Compound  Space group  Theory  Remark  Formation energy from the elements [eV atom⁻¹]
MgCdI2  P63/mmc  WC  doubtful: it includes the strain energy of another functional's geometry  -0.72
HgZn3SeTe3  Amm2  MACE-MPA-0 (machine-learned potential)  -  -0.42
Ti2TaC2  C2/c  HSE06  -  -0.86
Y2Sc2CSn2  I4/mmm  LDA  -  -0.91